{"formula": "GeS2 glass", "case": "reaction Ge-S + HBr → Ge-Br + H-S of one molecule with one Ge-S bond, product of attack on Ge with 4 S ligands, at one bond of length 2.21 Å selected for a low TS, leaving S attached to 2 Ge at 99° relative to the bond", "xc": "r2SCAN+rVV10", "remark": "a learned potential made the glass; the attacked bond doesn't fully break", "Bader charge on Ge at the site of attack [e]": 1.41, "net Bader charge on the departing S [e]": -0.30, "Bader charge of the molecule-derived Br [e]": -0.51, "AIM charge on the hydrogen atom being transferred [e]": 0.06}